We ran B3PW91 on Sn₃Ti₂SSe₉ (space group P3m1) and found that its theoretical energy band gap is 1.04 eV.